Within DD-RSH-CAM, the hydrogen interstitial (Hᵢ) in Na₂CaZrSi₂O₇F₂ (space group P2₁/c) is found to have a transition level ε(-1/+1) measured from the VBM of 6.48 eV and a transition level ε(-1/+1) measured down from the CBM of 3.00 eV.
An oxygen vacancy (V_O) in KAgO (space group I4/mmm) was studied in HSE (remark: further charges may be stable), where its transition level ε(0/+1) measured from the VBM equals 0.74 eV and its transition level ε(0/+1) measured down from the CBM equals 2.20 eV.
Al on Zr's site next to Hf on Zr's site in monoclinic ZrO2 (space group P21/c) was studied in r²SCAN (remark: the host may rearrange around Al_Zr–Hf_Zr(+1)), where its transition level ε(0/+1) measured from the VBM equals 0.02 eV.
Arsenic at the selenium position (As_Se) in Hf₂N₂Se (space group P6₃/mmc) was studied in HSE, where its transition level ε(-1/0) measured from the VBM equals 0.46 eV and its transition level ε(-1/0) measured down from the CBM equals 1.01 eV.
Within HSE, a potassium-on-calcium antisite defect (K_Ca) in K₂Ca₆Si₄O₁₅ (space group P2/c) (Wyckoff position 2e at (0, 0.7, 0.25)) (remark: further charges may be stable) is found to have a transition level ε(-1/0) measured from the VBM of 0.65 eV and a transition level ε(-1/0) measured down from the CBM of 6.01 eV.
Within r²SCAN with HSE06 band edges, a native hydrogen interstitial (Hᵢ) in BaGaSnH (space group P3m1) (remark: further charges may be stable) is found to have a transition level ε(-1/+1) measured from the VBM of 0.74 eV and a transition level ε(-1/+1) measured down from the CBM of 0.08 eV.
Within HSE, In on Cd's site in AgCd2AlTe4 (space group I-42m) (remark: further charges may be stable) is found to have a transition level ε(-1/+1) measured from the VBM of 1.70 eV and a transition level ε(-1/+1) measured down from the CBM of 0.13 eV.
Silicon at the gallium position (Si_Ga) in Cu₂Ga₂SeS₃ (space group C2) was studied in r²SCAN with HSE06 band edges, where its transition level ε(0/+1) measured from the VBM equals 1.91 eV and its transition level ε(0/+1) measured down from the CBM equals 0.02 eV.
Lanthanum at the zinc position (La_Zn) in zinc selenide was studied in r²SCAN with HSE06 band edges, where its transition level ε(0/+1) measured from the VBM equals 2.40 eV and its transition level ε(0/+1) measured down from the CBM equals 0.02 eV.
N on O's site in Al2Ge2O7 (space group C2/c) (site 8f at 0.1 0.08 0.1) was studied in r²SCAN with HSE06 band edges, where its transition level ε(-1/0) measured from the VBM equals 2.81 eV and its transition level ε(-1/0) measured down from the CBM equals 2.82 eV.
Titanium at the vanadium position (Ti_V) in V₂O₃(SeO₄)₂ (space group C2/c) was studied in r²SCAN with HSE06 band edges (remark: further charges may be stable), where its transition level ε(+2/+3) measured from the VBM equals 0.08 eV, its transition level ε(+2/+3) measured down from the CBM equals 3.66 eV, its transition level ε(+1/+2) measured from the VBM equals 1.85 eV, its transition level ε(+1/+2) measured down from the CBM equals 1.88 eV, its transition level ε(-1/+1) measured from the VBM equals 1.98 eV and its transition level ε(-1/+1) measured down from the CBM equals 1.76 eV.
Within DD-RSH-CAM, the hydrogen interstitial (Hᵢ) in Mg₅CdS₆ (space group C2/m) is found to have a transition level ε(-1/+1) measured from the VBM of 2.91 eV and a transition level ε(-1/+1) measured down from the CBM of 0.77 eV.